Simulation summary

Formula & Space group & System & Theory & Remark & Result & experiment \\
\hline
cubic ordered FrCl$_{0.25}$Br$_{0.75}$ & Pm$\bar{3}$m & - & GGA-PBEsol & - & G$_{VRH}$ 5.46 GPa; E$_{Hill}$ 14.32 GPa; single-crystal elastic constant C11 30.01 GPa; single-crystal elastic constant C12 4.06 GPa; single-crystal elastic constant C44 2.78 GPa & - \\
InAl3Sb4 & Pmm2 & - & r2SCAN+D3(BJ)-ATM & - & mean atomic volume 30.4 Å3/atom & - \\
tetragonal Sn$_{2}$GaAgBa & I4mm & - & r²SCAN & - & volumetric mass density 6.886 g cm⁻³; mean nearest-neighbour distance 2.901 angstrom; length of lattice vector a 4.801 angstrom; length of lattice vector c 11.56 angstrom; average Ag-site bond length (5 nearest neighbors) 2.806 angstrom & - \\
cubic ordered Zr$_{3}$Sn$_{0.5}$Si$_{0.5}$ & Pm$\bar{3}$ & - & GGA-PBEsol & - & incompressibility 114 GPa & - \\
triclinic Al$_{3}$Ti & P$\bar{1}$ & - & GGA-PBEsol & - & mean atomic volume 15.6 Å3/atom & - \\
MnCo2Ge & Fm-3m & at 2.5 GPa & r²SCAN & - & length of lattice vector a 5.663 angstrom; volumetric mass density 8.974 g cm⁻³; mean nearest-neighbour distance 2.452 angstrom; min. Ge–1NN distance 2.452 angstrom; longest center-to-vertex distance in the Ge coordination polyhedron 2.452 angstrom; ΔV/V$_{0}$ -1.141 % & MnCo2Ge (L2_1, Fm-3m) at ambient pressure: a = 5.75 Å \\
tetragonal ordered GaP$_{0.25}$Sb$_{0.75}$ & P$\bar{4}$m2 & - & r2SCAN+D3(BJ)-ATM & - & formation energy from the elements -0.24 eV per atom & - \\
isoferroplatinum (Pt$_{3}$Fe) & - & - & HSE12 & not the ground state & magnetic moment 1.36 Bohr magnetons per atom & Pt3Fe (disordered, Fm-3m): saturation moment per atom 1 μB (disordered by plastic deformation, 24.9 at.% Fe) \\